Simulation summary

r2SCAN meta-GGA gives Au2RbKCs2P2 (Pm) (2 GPa) a lowest optical phonon at the zone centre (negative if imaginary) of 42.33 cm⁻¹.
DFT-LDA gives Mg3Te2S (Cc) (+1.5% (001) biaxial strain) a calculated smallest direct gap of 2.082 eV.
r2SCAN meta-GGA gives Cd5HgS2Te4 (P3m1) an electron effective mass of 0.07 m_e.
HSE06 hybrid DFT gives Sr2Mg3O5 (Immm) (+0.8% uniaxial strain along [001]) a calculated smallest direct gap of 3.334 eV, an energy relative to the unstrained cell of 0.490 meV/atom and a uniaxial stress, positive in tension of 1.508 GPa.
PBEsol on HSE06 bands + spin-orbit coupling gives HfSiC2 (P3m1) (-0.5% axial strain in the [0001] direction) (remark: doubtful) an electron mobility at 300 K (mean over directions) of 622.4 cm²/(V s) and an electron mobility at 300 K (across the stress, on average) of 862.6 cm²/(V s).
DFT (PBEsol) predicts that Al2MgSe4 (I-42m) has a bulk modulus of 39 GPa.
HSE06+BSE gives TaTlK2Se4 (I-42m) (biaxially strained by -3.6% in the (001) plane, cell otherwise fixed) a binding energy of the lowest direct exciton of 0.380 eV.
TM gives Ru3W (Pm-3m) (remark: doubtful: it includes the strain energy of another functional's geometry) a formation energy of -0.01 eV/atom.